At the LDA level, Al2Ga5InO12 (No. 1) (remark: doubtful: it includes the strain energy of another functional's geometry) shows an In3AlO6–Ga3AlO6 mixing energy (R-3 endmembers as reference) of 15.09 meV/atom.